crystal; symmetry; system; theory; remark; result
H-terminated Ge(100)-(2×1) (one H per dimer atom); -; band of the symmetric N-C stretch of CH3 bonded to N (one mode per cell) at the reacting site after the step Ge-H* + SiMe3(NMe2) → Ge-NMe2* + SiHMe3, 1.3 nm² supercell; DFT (PBEsol); "not checked against measurements; the product may have lower forms; rough, from few k-points"; infrared intensity per cell, sum of the two in-plane polarizations 92 km/mol
gas-phase insertion Ti(CH3)2Cp2 + SiH2 → Ti(SiH2CH3)(CH3)Cp2; -; -; collision theory for hard spheres 5 Å across; "not checked against measurements; no saddle was found, and the real rate may be far lower; may be far slower at low pressure; a second search found a slower path, over a saddle"; "upper bound on log10 k_HPL at 100 °C (k in cm³/molecule/s) -9.4; upper bound on log10 k_HPL at 200 °C (k in cm³/molecule/s) -9.3; upper bound on log10 k_HPL at 300 °C (k in cm³/molecule/s) -9.3; upper bound on log10 k_HPL at 400 °C (k in cm³/molecule/s) -9.2"
beta-Ga2O3; -; Fe_Ga–F_O complex, charge 0, spin 2, on the O site with 3 Ga at a mean 1.91 Å and the Ga site with 6 O at a mean 2.00 Å, about C1 symmetry, nucleus: Ga with 4 O at 1.81 to 1.86 Å, 3.37 Å from the atom with the most spin; HSE06 hybrid DFT; the isotropic part lacks core polarization; "⁶⁹Ga principal hyperfine coupling constant (smallest in magnitude) 9.06 MHz; ⁶⁹Ga principal hyperfine coupling constant (second largest in magnitude) 9.60 MHz; ⁶⁹Ga A-tensor eigenvalue of largest magnitude 11.4 MHz"
O diffusion along the coincidence interface of Ir(111) with Al-terminated α-Al2O3(0001); -; matched at 3:1 surface cells, rotated by 30°, Al2O3 strained by -1.1% and -1.1%; DFT (PBEsol); "the same calculation in r2SCAN missed its lab check; an idealized interface; the cell's two interfaces act on each other across the thin layer"; "ΔE_sub of O relative to the most stable O state there 0.20 eV; energy of the O interstitial relative to the lowest-energy O configuration there 0.00 eV"
the aqueous cleavage of the Si-P bond of SiH2(OH)-PH2 (a cluster model of phosphorus-doped silicon) by F⁻ with NH4⁺; -; 3 further explicit waters, etchant at 1 mol/L, its parts already together, associative path; LC-ωPBE-D3(BJ)/SMD//B3LYP-D4; this method missed its lab check; "free energy of the pre-reaction complex with respect to the isolated reactants at 25 °C 19.2 kJ/mol; first transition-state free energy referenced to the reactants at infinite separation (silicon–fluorine bond formation, 25 °C) 40.6 kJ/mol; Gibbs energy change from the separated reactants to the first intermediate (adduct) at 25 °C 31.0 kJ/mol; ΔG_TS2 relative to the free reactants (Si-P breaking, T = 25 °C) 55.8 kJ/mol; Gibbs free energy change at 25 °C from the separated reactants to the second intermediate, with the bond broken and a new group bonded to the central atom 39.3 kJ/mol; ΔG_PC relative to isolated reactants (T = 25 °C) -41.1 kJ/mol"
SiCl4* → SiCl3* + Cl* on N-precovered, Si-terminated tetragonal WSi2(112) (7.2 N/nm²); -; 1.24 nm² surface supercell; harmonic transition-state theory on RPBE//rev-vdW-DF2; "the barrier may be too high, as the path starts above the reactants' lowest state; the saddle has no imaginary mode on a rigid slab; the surface itself rearranges; the layer rearranges into a higher form than its reference, and a lower one may exist"; common logarithm of the reaction probability per surface collision from the gas phase at 300 °C, layer blocking not included -20.9
Al(N(CH3)2)3 adsorbed on Al/Sc-terminated Al3Sc(111) precovered with 10.3 Sc per nm²; -; 2.03 nm² cell; rev-vdW-DF2; the surface itself rearranges; "d_min(Al–Sc), adsorbate Al to surface Sc 2.85 Å; d_min(C–Sc), adsorbate C to surface Sc 2.80 Å; d_min(N–Sc), adsorbate N to surface Sc 2.22 Å; length of the longest Al-N bond within the adsorbed species 2.02 Å; length of the longest C-N bond within the adsorbed species 1.48 Å"
Ta4N3; I4/mmm; H migration by the interstitial mechanism, no tunneling, in the fastest direction, within the (001) plane, under 1 bar of H2, as if the solution stayed dilute and no compound formed; RPBE + harmonic transition-state theory on rescaled r2SCAN geometries and vibrations; not checked against measurements; "base-10 logarithm of the permeability in atoms per meter per second at 100 °C -19.5; base-10 logarithm of the permeability in atoms per meter per second at 400 °C -2.1; base-10 logarithm of the permeability in atoms per meter per second at 800 °C 6.1"
CoCp(CO)2 adsorbed on chlorinated rutile TiO2(110), with 2.6 terminal Cl and 2.6 bridging Cl per nm²; -; coverage 0.87 per nm², intact; r2SCAN+rVV10; "not checked against measurements; depends on the slab's thickness"; adsorption energy (negative if bound) -1.15 eV
Co occupying Al sites at the coincidence-lattice interface of RuAl(110) against Si-terminated SiC(111) of the 3C polytype; -; one solute atom per 1.64 nm², with SiC strained 0.8% and -1.3% to fit a 13:20 surface-cell match at 16.1° rotation; RPBE; "the same calculation in r2SCAN missed its lab check; an idealized interface, with no sites tried inside the SiC"; solute-induced change in the work of separation per solute atom in the Rice-Wang model, solute on the RuAl side after fracture (negative = embrittling) 0.71 eV
AlAs; F-43m; pure shear stress on the (110) plane in the [001] direction; DFT (PBEsol); "the same calculation in r2SCAN missed its lab check; the crystal gives way abruptly"; theoretical shear strength at the first true-stress peak 13.1 GPa
otherwise clean Si(001)-2×1, strained by −1.5% in its plane; -; "reaction SiH3* → SiH2* + H* (decomposition of an adsorbed fragment; the group's H moves to a surface Si atom that is three or more bonds from its site, and its Si atom bonds to a surface Si atom that is two bonds from its site) at the two atoms of one dimer (Si-SiH3 and Si-H), 2.29 nm² cell"; transition-state theory on r2SCAN+rVV10; "this method missed its lab check on barriers; a bare dimer is flat rather than buckled in some state; a spin crossing wasn't calculated; its electronic state is in doubt"; "log k (base 10, s⁻¹), 400 °C 5.9; log k (base 10, s⁻¹), 600 °C 7.4; log k (base 10, s⁻¹), 800 °C 8.4; log k (base 10, s⁻¹), 1000 °C 9.1"
O_i near the Al2O3/GaN(0001) interface; -; 0.0 Å into the GaN from interface 2, the N face, (000-1), of GaN against Al2O3, bonded to 3 Ga at charge +2, bonded to 3 Al at charge -2, Fermi level at the VBM of GaN, against O2 molecules; HISS; "one site in one model; its depth differs with its charge; not checked against measurements"; E_f (q = -2) 4.68 eV
vacancy-compensated Sc-doped HfO2 in the antipolar Pbca structure, 6.25% Sc on cation sites, 1.56% V_O on O sites; -; polar-phase (111) in-plane lattice, ε_∥ = -1%, this phase in its lowest-energy epitaxial orientation, single quasirandom Hf30Sc2O63 supercell; r2SCAN+rVV10; not checked against measurements; film energy relative to the polar orthorhombic phase (Pca2_1) film -19.9 meV per formula unit
zb-AlN:Li,Ta with Li on 4.17% and Ta on 4.17% of cation sites; -; stress-free, Al44Li2Ta2N48 SQS supercell, one configuration; r2SCAN+rVV10; -; "mean atomic charge of Al from Bader analysis 2.49 e; mean atomic charge of Ta from Bader analysis 2.49 e; mean atomic charge of Li from Bader analysis 0.87 e; mean atomic charge of N from Bader analysis -2.42 e"
gaseous PbCl2; -; name: lead dichloride; G0W0@ωB97X-D3(BJ)//ωB97X-D3(BJ); not checked against measurements; "ionisation energy of occupied level 2, counted from the highest, degenerate levels grouped 11.1 eV; ionisation energy of occupied level 3, counted from the highest, degenerate levels grouped 11.7 eV; ionisation energy of occupied level 4, counted from the highest, degenerate levels grouped 12.4 eV; ionisation energy of occupied level 5, counted from the highest, degenerate levels grouped 16.9 eV; ionisation energy of occupied level 6, counted from the highest, degenerate levels grouped 23.9 eV; ionisation energy of occupied level 7, counted from the highest, degenerate levels grouped 24.4 eV"